First-principles data

We ran HSE06+SOC on holes in CuAuAl$_2$O$_4$ [P$\bar{6}$m2] and found that its Seebeck coefficient at 600 K and a carrier concentration of 1e+18 cm⁻³ is 698 μV K⁻¹, its Seebeck coefficient at 600 K and a carrier concentration of 1e+19 cm⁻³ is 500 μV K⁻¹, its Seebeck coefficient at 600 K and a carrier concentration of 1e+20 cm⁻³ is 304 μV K⁻¹ and its Seebeck coefficient at 600 K and a carrier concentration of 1e+21 cm⁻³ is 125 μV K⁻¹.
When electrons in Na$_2$HgO$_2$ [I4/mmm] is calculated with r²SCAN+SOC, the Seebeck coefficient at 600 K and a carrier concentration of 1e+18 cm⁻³ is -673 μV K⁻¹, the Seebeck coefficient at 600 K and a carrier concentration of 1e+19 cm⁻³ is -475 μV K⁻¹, the Seebeck coefficient at 600 K and a carrier concentration of 1e+20 cm⁻³ is -277 μV K⁻¹ and the Seebeck coefficient at 600 K and a carrier concentration of 1e+21 cm⁻³ is -89 μV K⁻¹.
We ran r²SCAN+SOC on electrons in Sn$_6$SiO$_8$ [P6$_3$mc] and found that its Seebeck coefficient at 600 K and a carrier concentration of 1e+18 cm⁻³ is -600 μV K⁻¹, its Seebeck coefficient at 600 K and a carrier concentration of 1e+19 cm⁻³ is -403 μV K⁻¹, its Seebeck coefficient at 600 K and a carrier concentration of 1e+20 cm⁻³ is -214 μV K⁻¹ and its Seebeck coefficient at 600 K and a carrier concentration of 1e+21 cm⁻³ is -50 μV K⁻¹.
When electrons in Ba$_2$CaP$_2$ [P2$_1$/c] is calculated with HSE06+SOC, the Seebeck coefficient at 600 K and a carrier concentration of 1e+18 cm⁻³ is -634 μV K⁻¹, the Seebeck coefficient at 600 K and a carrier concentration of 1e+19 cm⁻³ is -436 μV K⁻¹, the Seebeck coefficient at 600 K and a carrier concentration of 1e+20 cm⁻³ is -240 μV K⁻¹ and the Seebeck coefficient at 600 K and a carrier concentration of 1e+21 cm⁻³ is -73 μV K⁻¹.